First-principles data

r2SCAN meta-GGA run on FeGe2Zr2 (No. 127) finished: spectral reflectance R(λ) at 450 nm = 41 %, spectral reflectance R(λ) at 550 nm = 45 %, spectral reflectance R(λ) at 633 nm = 47 %, spectral reflectance R(λ) at 650 nm = 48 %
r2SCAN meta-GGA run on AuGa2Zr2 (No. 127) finished: spectral reflectance R(λ) at 450 nm = 48 %, spectral reflectance R(λ) at 550 nm = 48 %, spectral reflectance R(λ) at 633 nm = 50 %, spectral reflectance R(λ) at 650 nm = 51 %
r2SCAN meta-GGA run on GeRh2Sr (No. 63) finished: spectral reflectance R(λ) at 450 nm = 44 %, spectral reflectance R(λ) at 550 nm = 47 %, spectral reflectance R(λ) at 633 nm = 50 %, spectral reflectance R(λ) at 650 nm = 51 %
r2SCAN meta-GGA run on CeRh3B (Pm-3m) finished: spectral reflectance R(λ) at 450 nm = 60 %, spectral reflectance R(λ) at 550 nm = 52 %, spectral reflectance R(λ) at 633 nm = 56 %, spectral reflectance R(λ) at 650 nm = 55 %
r2SCAN meta-GGA run on CuPd2Zn5 (No. 139) finished: spectral reflectance R(λ) at 450 nm = 57 %, spectral reflectance R(λ) at 550 nm = 77 %, spectral reflectance R(λ) at 633 nm = 82 %, spectral reflectance R(λ) at 650 nm = 81 %
r2SCAN meta-GGA run on Sr4MgZn2 (R-3m) finished: spectral reflectance R(λ) at 450 nm = 50 %, spectral reflectance R(λ) at 550 nm = 49 %, spectral reflectance R(λ) at 633 nm = 51 %, spectral reflectance R(λ) at 650 nm = 53 %
r2SCAN meta-GGA run on Cu5Pt6Sc (No. 10) finished: spectral reflectance R(λ) at 450 nm = 54 %, spectral reflectance R(λ) at 550 nm = 57 %, spectral reflectance R(λ) at 633 nm = 62 %, spectral reflectance R(λ) at 650 nm = 63 %
r2SCAN meta-GGA run on zeta-FeZn13 finished: spectral reflectance R(λ) at 450 nm = 69 %, spectral reflectance R(λ) at 550 nm = 68 %, spectral reflectance R(λ) at 633 nm = 67 %, spectral reflectance R(λ) at 650 nm = 67 %
r2SCAN meta-GGA run on CoNi (No. 59) finished: spectral reflectance R(λ) at 450 nm = 68 %, spectral reflectance R(λ) at 550 nm = 70 %, spectral reflectance R(λ) at 633 nm = 69 %, spectral reflectance R(λ) at 650 nm = 69 %
r2SCAN meta-GGA run on Cr2Si2Tm (No. 139) finished: spectral reflectance R(λ) at 450 nm = 40 %, spectral reflectance R(λ) at 550 nm = 50 %, spectral reflectance R(λ) at 633 nm = 55 %, spectral reflectance R(λ) at 650 nm = 54 %
r2SCAN meta-GGA run on Cu4Hf3Ni2 (No. 189) finished: spectral reflectance R(λ) at 450 nm = 51 %, spectral reflectance R(λ) at 550 nm = 48 %, spectral reflectance R(λ) at 633 nm = 52 %, spectral reflectance R(λ) at 650 nm = 52 %
r2SCAN meta-GGA run on Pd5SiY3 (No. 74) finished: spectral reflectance R(λ) at 450 nm = 43 %, spectral reflectance R(λ) at 550 nm = 48 %, spectral reflectance R(λ) at 633 nm = 53 %, spectral reflectance R(λ) at 650 nm = 54 %
r2SCAN meta-GGA run on FeGaIr2 (No. 123) finished: spectral reflectance R(λ) at 450 nm = 52 %, spectral reflectance R(λ) at 550 nm = 51 %, spectral reflectance R(λ) at 633 nm = 49 %, spectral reflectance R(λ) at 650 nm = 49 %
r2SCAN meta-GGA run on InPd3Ti2 (No. 164) finished: spectral reflectance R(λ) at 450 nm = 41 %, spectral reflectance R(λ) at 550 nm = 43 %, spectral reflectance R(λ) at 633 nm = 46 %, spectral reflectance R(λ) at 650 nm = 47 %
r2SCAN meta-GGA run on Ga2Mg5Zn (No. 194) finished: spectral reflectance R(λ) at 450 nm = 79 %, spectral reflectance R(λ) at 550 nm = 76 %, spectral reflectance R(λ) at 633 nm = 72 %, spectral reflectance R(λ) at 650 nm = 71 %
r2SCAN meta-GGA run on CrCoIr2 (Cmcm) finished: spectral reflectance R(λ) at 450 nm = 65 %, spectral reflectance R(λ) at 550 nm = 66 %, spectral reflectance R(λ) at 633 nm = 68 %, spectral reflectance R(λ) at 650 nm = 67 %
r2SCAN meta-GGA run on Sc5Ge3S (P63/mcm) finished: spectral reflectance R(λ) at 450 nm = 44 %, spectral reflectance R(λ) at 550 nm = 48 %, spectral reflectance R(λ) at 633 nm = 48 %, spectral reflectance R(λ) at 650 nm = 48 %
r2SCAN meta-GGA run on Cu4Sn2Zr3 (No. 189) finished: spectral reflectance R(λ) at 450 nm = 48 %, spectral reflectance R(λ) at 550 nm = 51 %, spectral reflectance R(λ) at 633 nm = 53 %, spectral reflectance R(λ) at 650 nm = 53 %
r2SCAN meta-GGA run on Al5BaCuPt (No. 44) finished: spectral reflectance R(λ) at 450 nm = 59 %, spectral reflectance R(λ) at 550 nm = 57 %, spectral reflectance R(λ) at 633 nm = 53 %, spectral reflectance R(λ) at 650 nm = 53 %
r2SCAN meta-GGA run on Fr2O12Po3Ta (No. 166) finished: spectral reflectance R(λ) at 450 nm = 18 %, spectral reflectance R(λ) at 550 nm = 16 %, spectral reflectance R(λ) at 633 nm = 16 %, spectral reflectance R(λ) at 650 nm = 17 %
r2SCAN meta-GGA run on Ge4Ir3Mg2Ni (No. 115) finished: spectral reflectance R(λ) at 450 nm = 52 %, spectral reflectance R(λ) at 550 nm = 59 %, spectral reflectance R(λ) at 633 nm = 56 %, spectral reflectance R(λ) at 650 nm = 56 %
r2SCAN meta-GGA run on BNiTa (No. 63) finished: spectral reflectance R(λ) at 450 nm = 51 %, spectral reflectance R(λ) at 550 nm = 52 %, spectral reflectance R(λ) at 633 nm = 53 %, spectral reflectance R(λ) at 650 nm = 54 %
r2SCAN meta-GGA run on C2PdTi4 (No. 63) finished: spectral reflectance R(λ) at 450 nm = 45 %, spectral reflectance R(λ) at 550 nm = 44 %, spectral reflectance R(λ) at 633 nm = 47 %, spectral reflectance R(λ) at 650 nm = 48 %
r2SCAN meta-GGA run on double perovskite Ba2IrO6Y finished: spectral reflectance R(λ) at 450 nm = 24 %, spectral reflectance R(λ) at 550 nm = 19 %, spectral reflectance R(λ) at 633 nm = 16 %, spectral reflectance R(λ) at 650 nm = 15 %